DFT results

crystal; space group; system; functional; remark; result
orthorhombic Ru2Si; Pnma, orthorhombic; freestanding [100]-oriented nanowire, 0.43 nm in diameter,, 6 atoms per repeat, as Ru4Si2; DFT (r2SCAN); "not checked against measurements; magnetic here, unlike the bulk, perhaps spuriously"; "excess energy with respect to bulk at 0 K 2.030 eV/atom; effective surface energy γ_eff at 0 K (excess energy per nominal area) 2.71 J/m^2"
orthorhombic Pca2_1 Hf0.5Zr0.5O2:Al (6.25% of cation sites) with compensating vacancies on 1.56% and additional uncompensated vacancies on 3.12% of the O sites; -; stress-free, one quasi-random Hf15Zr15Al2O61 cell, uniform polarization reversal through the tetragonal structure; r2SCAN+rVV10; -; "V/N_cation at the transition state 33.20 Å^3; theoretical electronic band gap (at the transition state) 1.2 eV"
amorphous In-Ga-Zn-O (In:Ga:Zn = 1:3:2); -; "Ga atom (bonded to 4 O; to 5 O without the defect; 2.34 Å from the defect) at interstitial H (charge -1; as a hydroxyl; nearest metals Ga at 2.3 Å, Zn at 2.6 Å, Ga at 2.7 Å, Zn at 2.9 Å and Zn at 3.3 Å)"; HSE06 on r2SCAN geometries; "such values missed their lab check; a learned potential made the glass; metals trap two of the electrons, and in HSE06 such forms are almost never as stable as charge +1"; ⁷¹Ga C_Q 29.0 MHz
clean copper (111) versus OH-terminated amorphous Al2O3 (7.2 OH/nm²); -; "initial uptake of isopropoxodimethylaluminium after the inhibitor acetic acid (100 Pa; a layer with a one-molecule gap in each cell wherever it stays), precursor at 10 Pa"; transition-state theory on rev-vdW-DF2//r2SCAN+rVV10 (no better than guessing on published processes); "this method missed its lab check on sticking probabilities; first steps on ideal surfaces, not a film's selectivity; one patch of a glass that a learned potential made; the limits are for a further step that takes 1 s or no time; the slab has a lower form; this approach missed its lab check on selectivity; uptake on Al2O3 may be too low; uptake on Cu(111) may be too low"; "lower limit of the common logarithm of the Cu(111)-to-Al2O3 uptake-rate ratio at 350 °C 8.1; upper bound for the uptake rate on Cu(111) relative to that on Al2O3, as log10, at 350 °C 9.7"
La-substituted AlN in the layered hexagonal phase, kept flat, with La at 8.33% cation-site occupancy; -; clamped to the wurtzite phase's (0001) plane at -3% biaxial strain, one quasi-random Al44La4N48 cell; DFT (r2SCAN); not checked against measurements; "a 3.088 Å; lattice constant c 5.546 Å"
the reaction SiHI3* → SiHI2* + I* on Si-terminated NiSi2(111); -; -; rev-vdW-DF2; the saddle is mainly another motion than the bond's breaking; "length of the breaking Si-I bond in the transition state 2.51 Å; absolute value of the transition-state imaginary frequency, frozen slab 111 1/cm; net Bader charge of the adsorbate at the transition state -0.12 e; zero-point energy correction to the forward activation energy -0.01 eV"
CH3CHCH2* on the Si-terminated hexagonal MoSi2(10-11) surface; -; -; rev-vdW-DF2; this method missed its lab check; "E_ads (negative if bound) -1.40 eV; formation energy referenced to gas-phase CH4 and H2 1.43 eV"
reduced-density amorphous InGaZnO4 (ρ = 5.53 g cm⁻³); -; "O atom (bonded to 1 In and 2 Ga; 3.51 Å from the defect) at an O vacancy (charge +2; the missing O was bonded to 2 In and 2 Ga; nearest metals In at 2.3 Å, Ga at 2.5 Å, In at 2.6 Å, Ga at 3.0 Å and Ga at 3.3 Å)"; DFT (r2SCAN); "not checked against measurements; a learned potential made the glass; without the cell's charged background, about 0.2 eV higher per unit of positive charge; with the core hole its sign may differ"; "O 1s XPS binding energy shift (initial-state approximation) referenced to the mean of all O sites in the defect-free film -0.26 eV; initial-state chemical shift of the O 1s XPS binding energy from the same atom's defect-free value -0.26 eV"
amorphous indium-zinc oxide (2:1 In:Zn); -; Zn atom (bonded to 4 O at 1.90 to 2.14 Å), defect-free, quenched sample 1; r2SCAN with semicore states; "such values missed their lab check; a learned potential made the glass"; ⁶⁷Zn quadrupolar coupling constant C_Q -26.0 MHz
amorphous HfSiO4; -; one H2O molecule, at one cell's bottleneck, in a ring of 2 Hf, 5 Si and 7 O atoms, centred 1.82 Å from the nearest atom of the undisturbed glass, closest contact H to O 1.77 Å; transition-state theory on r2SCAN+rVV10; "not checked against measurements; a learned potential made the glass; may hold only below about 10^-9 Pa; for the intact gas, which may also react with the glass; uncertain by an order of magnitude or more; a real film may be far more permeable"; log₁₀[P/(mol m⁻¹ s⁻¹ Pa⁻¹)] (that cell, dilute gas, 25 °C) -19.6
Hf single atom + V_S(top) in free-standing GaS monolayer; -; -; RPBE on r2SCAN+rVV10 geometries; "not checked against measurements; a trap on the path costs more to leave; from below, a trap on the path costs more to leave; assumes that the spin changes freely; leaving the opening costs more"; "Ea for penetration of the sheet from above, from the landing site 2.04 eV; bottom-to-top penetration barrier (Eb) from the as-landed adsorbed state 0.18 eV"
cubic Au; Fm-3m, cubic; Ta_Au at the (111) intrinsic stacking fault; RPBE on r2SCAN geometries; not checked against measurements; "ΔE_seg (site adjacent to the fault plane, nearest position, negative = segregation favored) 0.070 eV; segregation energy at the lowest-energy site near the fault (negative = bound) 0.011 eV"
amorphous In-Ga-Zn-O (In:Ga:Zn = 3:2:1); -; H on metal at an O vacancy holding one H (charge +1); LAK on r2SCAN geometries; "such values missed their lab check, which had only other elements; a learned potential made the glass; some sites include a lasting rearrangement of the glass"; "²H C_Q magnitude (mean of 6 sites) 0.050 MHz; unsigned quadrupolar coupling C_Q of the ²H nucleus, lowest value among 6 sites 0.032 MHz; upper end of the range of ²H C_Q magnitudes at 6 sites 0.072 MHz; standard deviation (1σ) of the magnitude of the ²H quadrupolar coupling constant C_Q over 6 sites 0.018 MHz"
gas-phase reaction Al(iPr-amd)Cl2 → Al(iPr-amd)Cl + Cl; -; iPr-amd: N,N'-diisopropylacetamidinate; CCSD(T)//PBE0-D3(BJ); not checked against measurements; ΔH_298K of reaction 517.9 kJ mol⁻¹
clean W(110) surface; -; full inhibitor layer of ethanol (bound by EtOH → C2H5O* + ½ H2), 1.48 nm² cell, 6.7 molecules per nm²; RPBE//r2SCAN+rVV10; r2SCAN+rVV10 missed its lab check on layers' densities and losses; "mean reaction energy per molecule -0.23 eV; reaction energy for re-adsorption of the most weakly bound molecule 0.70 eV"
CH3OH adsorbed on Ru/Si-terminated CsCl-type RuSi(110); -; -; r2SCAN+rVV10//rev-vdW-DF2; the same calculation in rev-vdW-DF2 missed its lab check; "E_ads (negative if bound) -0.71 eV; reaction energy to form it from the gases CH4, H2O and H2 0.57 eV"
α-PbO2-type TiO2 with 2 In for Ti and 1 O vacancy in 8 formula units; -; lowest arrangement found, stress-free, space group P1; HSE06 on r2SCAN+rVV10 geometries; "not checked against measurements; the α-PbO2-type cell is partly reconstructed; the α-PbO2-type cell's phonons weren't tested"; theoretical electronic band gap 4.3 eV
wurtzite AlN with Ca on 8.33% of the cation sites and Ta on 4.17% of the cation sites; -; stress-free, one quasi-random Al42Ca4Ta2N48 cell, uniform polarization reversal through the layered hexagonal structure; r2SCAN+rVV10; "this method missed its lab check; real films switch at far lower fields"; "intrinsic switching field from the maximum slope of the energy path, forward 24.7 MV/cm; homogeneous-switching coercive field from the path's steepest slope, backward 25.0 MV/cm"
a-SiBCN containing 8 at.% H (Si28B24N54C8H10 cell); -; reaction B-C + HF → B-F + H-C of one molecule with one B-C bond, at one 1.55 Å bond picked for a low transition state, with the attacked B bonded to 2 N and 1 C, and the leaving C to 3 B and 1 Si at angles of 93°, 99° and 105° to the bond; transition-state theory on r2SCAN+rVV10; "not checked against measurements; the glass is a bond-switching model; this glass's gap and easiest reactions may be those of defects; no tunnelling or back reaction"; "lg k at 400 °C (rate constant k in s⁻¹, reactant molecule already beside the bond) -1.2; log₁₀ k_eff (effective rate per bond in s⁻¹, equilibrium with 1 bar gas, 400 °C) -1.7; lg k at 900 °C (rate constant k in s⁻¹, reactant molecule already beside the bond) 4.6; log₁₀ k_eff (effective rate per bond in s⁻¹, equilibrium with 1 bar gas, 900 °C) 1.6"
the transition state of the gas-phase reaction CoCp2 + Si(OH)4 → Co(OSi(OH)3)Cp + CpH; -; "doublet path; second reactant: a molecular model of a silanol, in a model with no Si-H; surface modeled: silica"; ωB97X-D3(BJ); -; "r(H–C) for the bond being formed 1.33 Å; MBO of the forming H–C bond 0.53"
gas-phase reaction AsH3 + H2O → AsH2(OH) + H2; -; -; ωB97M-V//PBE0-D3(BJ); "not checked against measurements; the barrier from the reactants' complex may be much higher"; "single-step enthalpy of the transition state relative to separated reactants at 298 K 244.7 kJ mol⁻¹; activation Gibbs energy ΔG‡ at 298 K and 1 bar for a single step, with separated reactants as the zero of energy 284 kJ mol⁻¹; activation Gibbs energy ΔG‡ at 500 K and 1 bar for a single step, with separated reactants as the zero of energy 311 kJ mol⁻¹; activation Gibbs energy ΔG‡ at 700 K and 1 bar for a single step, with separated reactants as the zero of energy 338 kJ mol⁻¹"
amorphous In-Ga-Zn-O (In:Ga:Zn = 2:2:1); -; O atom (bonded to 3 In and 1 Zn at 1.97 to 2.30 Å), defect-free, quenched sample 7; HSE06 on r2SCAN geometries; "such values missed their lab check; a learned potential made the glass"; oxygen-17 quadrupolar coupling C_Q -2.93 MHz
aqueous Ta-O scission with NH3 as the etching species (TaO(OH)2-OTaO(OH)2 cluster for Ta2O5); -; 3 further explicit waters, etchant at 1 mol/L, a path on which the metal first binds the new group; ωB97M-V/SMD//B3LYP-D4; "this method missed its lab check; includes the metal's uptake of water; the metal may hold too few waters; forms with a further bridge, which can be much lower, were left out"; "relative Gibbs energy of the pre-reactive complex (25 °C, separated reactants as zero) -79.2 kJ mol⁻¹; ΔG of TS1 for Ta-N bond formation at 25 °C with respect to the separate reactants -20.1 kJ mol⁻¹; Gibbs free energy of the intermediate (bond intact, new non-water ligand on the metal) relative to the separated reactants at 25 °C -82.7 kJ mol⁻¹; ΔG‡(TS2) with respect to the separated reactants for Ta–O bond scission at 25 °C -15.3 kJ mol⁻¹; ΔG of the product complex vs. separated reactants (25 °C) -48.6 kJ mol⁻¹"
gas-phase reaction AlCpI2 → AlI2 + Cp; -; -; a collision-limit estimate on CCSD(T)//PBE0-D3(BJ) with Lindemann falloff; not checked against measurements; upper-limit log10 k (k in s⁻¹) at 300 °C with 100 Pa of N2 as bath gas -9.7
amorphous In-Ga-Zn oxide (In:Ga:Zn = 1:2:1); -; "O atom (bonded to 2 In and 1 Ga; 2.62 Å from the defect) at an O vacancy holding one H (charge -1; as H on metal; the missing O was bonded to 1 In, 2 Ga and 1 Zn; nearest metals Ga at 1.8 Å, In at 2.0 Å, In at 2.2 Å, Zn at 2.5 Å and In at 3.2 Å)"; HSE06 on r2SCAN geometries; "such values missed their lab check; a learned potential made the glass; the structure isn't a minimum in HSE06; metals trap two of the electrons, and in HSE06 such forms are almost never as stable as charge +1"; oxygen-17 quadrupolar coupling C_Q 4.89 MHz
isolated neutral Ge–Sr diatomic system; -; lowest electronic state found, head-on collision, by centre-of-mass energy; scalar-relativistic r2SCAN; not checked against measurements; "turning-point distance for a collision energy of 1 eV 2.138 Å; turning-point distance for a collision energy of 3 eV 1.961 Å; turning-point distance for a collision energy of 10 eV 1.672 Å; turning-point distance for a collision energy of 30 eV 1.397 Å; turning-point distance for a collision energy of 100 eV 1.096 Å; turning-point distance for a collision energy of 300 eV 0.837 Å"
the gas-phase reaction InF3(PH3) → InF3 + PH3; -; -; ωB97M(2)//PBE0-D3(BJ); this method missed its lab check; DH_298 (bond dissociation enthalpy) 83.4 kJ mol⁻¹
Ir-for-W substitution in amorphous Ru46W28N26; -; mean over sites; PBEsol on r2SCAN geometries; "not checked against measurements; a learned potential made the glass; some hops end in hardly any well; only 2 sites gave a value; sites were chosen for an easy hop of the host's atom"; "migration barrier into a neighboring W vacancy 1.36 eV; difference in vacancy-mediated diffusion activation energy from W self-diffusion, taken as barrier difference less vacancy binding energy 0.00 eV"
initially bare RuO2(110), after replacing 0.9 O per nm² by 2 Cl each; -; 1.18 nm² cell; r2SCAN+rVV10; -; nbb,broken per simulation cell 0.0
an intermediate of the gas-phase ligand exchange Co(CH2CHCH2)(CO)3 + AlCl3 → CoCl(CO)3 + Al(CH2CHCH2)Cl2; -; singlet, with both the old and the new bonds; ωB97M-V//ωB97X-D3(BJ); not checked against measurements; 298 K enthalpy referenced to the isolated reactants -35.1 kJ mol⁻¹
aqueous [IrCl5(H2O)]⁻; -; octahedral, doublet; ωB97M-V/SMD//B3LYP-D4 with no outer waters; -; "IAO partial charge of Ir 1.23 e; average IAO charge per Cl ligand -0.49 e; IAO charge on the water ligand 0.20 e; most positive H atomic charge (IAO) 0.441 e; Ir atomic spin density 0.80"
tetragonal (P42/nmc) ZrO2 with Y on 12.5% of the cation sites, Ce on 6.25% of the cation sites and compensating vacancies on 3.12% of the O sites; -; stress-free, one quasi-random Zr26Y4Ce2O62 cell; hybrid DFT (HSE06); "the same calculation in r2SCAN+rVV10 missed its lab check; the tetragonal cell is distorted, and is tetragonal only on average"; "one third of the trace of the static dielectric tensor at fixed strain 29.5; lowest eigenvalue of the clamped static dielectric tensor 24.4; second-largest principal static permittivity at constant strain 28.1; maximum principal value of the clamped static dielectric tensor (constant strain) 35.9"